* orthorhombic HfISe in Pmmn, scheme: MBD-FI, parts: layers: HSE06+TS exfoliation energy in HSE06+TS 21.8 meV/Å²